Calculated properties

We ran GGA-PBEsol on the Mg-Sc-Ni compound Mg₄Sc₅Ni (space group P4/mmm, #123) and found that its E_form is -0.12 eV atom⁻¹.
When the (110) surface of Co-Ag-Cu compound CoAg₃Cu₂ (space group C2/m, #12) (thickness t = 10.3 Å) is calculated with r²SCAN, the N(E) within ~0.2 eV of EF is 0.344 states/eV per atom, the spin polarization near the Fermi level is -21.12 % and the highest spin moment of any atom is 2.005 Bohr magnetons.
We ran r2SCAN+D3(BJ) on the (110) surface of CaBi (space group P4/mmm) (13.1 Å film) and found that its theoretical electronic band gap is 0.00 eV.
When a neutral Ni monovacancy (V_Ni) in Nb-Ni-Cu compound Nb₆NiCu (space group I4/mmm, #139) (relative to the pure elements, supercell of 32 atoms) is calculated with r²SCAN, the E_f is 2.15 eV.
When Cl on the N site (Cl_N) in molybdenum mononitride (space group P6₃/mmc, #194) (doped with 25% chlorine) is calculated with GGA-PBEsol, the N(E) within ~0.4 eV of EF is 0.514 states/eV per atom.
When the indium bismuth selenide In₂BiSe (space group Fddd, #70) is calculated with PET-OMat-S (machine-learned potential), the volume per atom is 28.9 Å^3/atom.
We ran GGA-PBEsol on Hf on the In site (Hf_In) (site 2 of 3) in Pt-In compound Pt₃In₂ (space group P6₃/mmc, #194) (1 out of 16) and found that its substitution energy E_sub is -0.94 eV.
We ran r2SCAN+SOC on a (110)-oriented Heusler InAu₂Th surface (thickness t = 12.5 Å) and found that its workfunction is 4.02 eV.
We ran PBEsol+SOC on the strontium ruthenium copper oxide Sr₂RuCuO₆ (space group R3, #146) and found that its magnetization M is 0.10 Bohr magnetons per atom.
We ran vdW-DF2 on a neutral Sn monovacancy (V_Sn) (site 2 of 2) in cadmium zinc tin oxide Cd₃ZnSn₂O₈ (space group Pm, #6) (relative to the pure elements, supercell of 28 atoms) (remark: doubtful: it includes the strain energy of another functional's geometry) and found that its E_f is 9.31 eV.
When the (001) surface of rock-salt InSe (space group Fm-3m) (17.4 Å film) is calculated with r²SCAN, the γ_surf is 0.24 J/m².
We ran r2SCAN+D3(BJ)-ATM on the (110) surface of tantalum molybdenum oxide TaMoO₄ (space group I4₁md, #109) (thickness t = 7.3 Å) and found that its workfunction is 5.07 eV.
When a two-dimensional crystal of Ni₂AsSe₂ (space group P6₃/mmc, #194) (1 ML) is calculated with r2SCAN+D3(BJ), the theoretical electronic band gap is 0.00 eV.
We ran vdW-DF-C09 on the (101) surface of Cr-Rh-Zn compound Cr₂Rh₃Zn (space group P4/mmm, #123) (thickness t = 5.7 Å) and found that its N(E) within ~0.2 eV of EF is 1.324 states/eV per atom, its spin polarization near the Fermi level is 53.58 % and its highest spin moment of any atom is 3.605 Bohr magnetons.
When Al₂CuNiIr₂Zr₂ (space group P4̄m2, #115) is calculated with r²SCAN, the lattice parameter a is 4.419 Å and the c is 6.281 Å.
When the Mn-Fe-Pt-Ni compound MnFe₄Pt₂Ni₃ (space group P4mm, #99) is calculated with r²SCAN, the E_form is -0.20 eV atom⁻¹.
When a neutral Rh vacancy (next to 8 Rh and 4 Zn) in IrRh6Zn (space group P4/mmm) (32-atom cell) is calculated with PBEsol+SOC, the N(E) within ~0.4 eV of EF is 1.107 states/eV per atom.
When the (10-10) surface of PdNiSn2 (space group P-3m1) (6.9 Å film) is calculated with HSE (remark: doubtful: it includes the strain energy of another functional's geometry), the γ_surf is 1.03 J/m².
When a neutral Ta vacancy in TaNbRu4Co2 (space group P4/mmm) (32-atom cell, from the pure elements) is calculated with HSE (remark: doubtful: it includes the strain energy of another functional's geometry), the E_f is 5.85 eV.
We ran r²SCAN on In substituting for Si in Co2ZrSi2 (space group I4/mmm) (1 in 10) and found that its lattice parameter a is 3.757 Å, its c is 9.725 Å, its mean distance between the dopant and its 5 nearest neighbours is 2.448 Å and its change in cell volume per atom is 3.355 %.
When the (111) surface of Ir3Rh (space group Pm-3m) (4.4 Å film) is calculated with LDA (remark: doubtful), the N(E) within ~0.2 eV of EF is 1.396 states/eV per atom.
We ran HSE on CaBiS2Br (space group C2/m) and found that its theoretical electronic band gap is 2.70 eV.
We ran HSE06+D3(BJ) on Ti₂S₂SeTe (space group Pm, #6) and found that its theoretical electronic band gap is 0.00 eV.
When the Ni-Cu compound Ni₂Cu₇ (space group P3̄1m, #162) is calculated with r²SCAN, the volume per atom is 11.2 Å^3/atom.